First-principles data

* TiSi2 in Cmcm, No. 63, interstitial S atom, alternative low-energy site, S coordinated by 2 Si and 3 Ti, 1.13 Å from the nearest ideal Si position, with host Si displaced off-lattice: PBEsol on rescaled r2SCAN geometries (remark: not checked against measurements) energy relative to the most stable r2SCAN site (S with 3 Si and 2 Ti neighbors) excluding zero-point energy -0.06 eV